Calculated properties

Compound & Space group & Theory & Remark & Result \\
\hline
Mg2Ag4ZnGa2 & #12 & r²SCAN & - & quadrupole coupling size (Zn) 12.0 MHz; highest NQR line (Zn) 3.60 MHz; field gradient Vzz (Ga) -5.60 ×10²¹ V/m²; field gradient's asymmetry (Ga) 0.28; quadrupole coupling size (Ga) 23.2 MHz; highest NQR line (Ga) 11.7 MHz \\
NbTe3 & #63 & r2SCAN+rVV10 & - & electrons per atom (filled shells, Nb 4d) 4.3; band centre from the Fermi level (filled shells, Nb 4d) -2.57 eV; electrons per atom (filled shells, Te 5s) 1.8; band centre from the Fermi level (filled shells, Te 5s) -11.27 eV; electrons per atom (filled shells, Te 5p) 4.1; band centre from the Fermi level (filled shells, Te 5p) -2.97 eV \\
K2Mn(SeO4)2·2H2O & #2 & r2SCAN+U & - & nearest neighbours (H–O) 0.98 Å; nearest neighbours (Se–O) 1.63 Å; nearest neighbours (Mn–O) 2.16 Å; nearest neighbours (K–O) 2.75 Å \\
Cs3Tl2AgBr9 & #164 & r2SCAN+rVV10 & - & states at the Fermi level 0.089 per eV per atom \\
C10H10N4OS & #2 & r2SCAN+rVV10 & - & bulk over shear modulus 2.56; longitudinal sound speed 4.02 km/s; transverse sound speed 2.04 km/s; mean sound speed 2.28 km/s; Debye temperature 318 K; minimum lattice thermal conductivity 0.99 W/(m K) \\
NaSrBr2Cl & Cmcm & r2SCAN+rVV10 & - & distance to the next valence band 0.18 eV \\
Ti4AlC2 & #63 & r²SCAN & - & resistivity times mean free path along worst axis 32.1 ×10⁻¹⁶ Ω m² \\
Tl3CeSb2Te6 & #12 & r2SCAN+rVV10 & - & energy above hull 13 meV/atom; cohesive energy 3.23 eV/atom; density 7.05 g/cm³; formation energy with spin-orbit coupling -0.527 eV/atom \\
YbRuIrGe2 & #119 & r²SCAN & - & reflectance (450 nm) 41 %; reflectance (550 nm) 46 %; reflectance (633 nm) 47 %; reflectance (650 nm) 47 % \\
Ba2CoMnAl2F14 & C2/c & r2SCAN+U & - & computed least direct gap 4.02 eV \\
CeSn2S4 & #63 & r²SCAN & - & net moment 0.0 μB per atom \\
Y2Pd3AlGe4 & #115 & r²SCAN & - & volume 18 Å³ per atom \\
K3GdI6 & #5 & r2SCAN+rVV10 & - & mean Bader charge (K) 0.83 e; mean Bader charge (Gd) 1.90 e; mean Bader charge (I) -0.73 e \\
LiYP4O12 & #15 & r²SCAN & - & mean Bader charge (Li) 0.91 e; mean Bader charge (Y) 2.41 e; mean Bader charge (P) 3.89 e; mean Bader charge (O) -1.57 e \\
Cu(SO2)2(PF6)2 & #43 & r2SCAN shifted to the HSE06 gap & - & refractive index at 589 nm (along a) 1.49; refractive index at 589 nm (along b) 1.51; refractive index at 589 nm (along c) 1.45 \\
RaV(PO4)2 & C2/m & r2SCAN+U & - & energy above hull 0.0 meV/atom; density 4.61 g/cm³; formation energy with spin-orbit coupling -2.793 eV/atom \\
Ti10GeSb6 & #162 & r²SCAN & - & quadrupole coupling size (Sb) 131 MHz; highest NQR line (Sb) 35.7 MHz \\
Sr3As2F & #15 & r2SCAN+rVV10 & - & volume 28 Å³ per atom \\
orthorhombic NdCoO3 & #62 & HSE & 4f levels left out & computed least direct gap 2.90 eV \\
HfFeGe & #129 & r²SCAN & - & nearest neighbours (Fe–Ge) 2.52 Å; nearest neighbours (Hf–Ge) 2.73 Å \\
Ba3IrO6 & #12 & r²SCAN & - & electron density of states mass 2.1 m_e; effective density of conduction states at 300 K 7.7e+19 per cm³; distance to the next conduction band of its spin 0.25 eV; hole mass 4.2 m_e; hole density of states mass 6.0 m_e; effective density of valence states at 300 K 3.6e+20 per cm³ \\
KNbCl6 & #15 & r2SCAN+rVV10 shifted to the HSE06 gap & - & refractive index at 589 nm (perpendicular to the ab plane) 2.17; refractive index at 589 nm (along b) 2.18; refractive index at 589 nm (along a) 2.21 \\
Sr2FeScAsO3 & #129 & r²SCAN & - & bulk over shear modulus 1.68; longitudinal sound speed 5.67 km/s; transverse sound speed 3.27 km/s; mean sound speed 3.63 km/s; Debye temperature 425 K; minimum lattice thermal conductivity 1.1 W/(m K) \\
MnPd3Al4 & P4/mmm & r²SCAN & - & elastic constant (C11) 187 GPa; elastic constant (C12) 114 GPa; elastic constant (C13) 127 GPa; elastic constant (C33) 174 GPa; elastic constant (C44) 97.9 GPa; elastic constant (C66) 93.4 GPa \\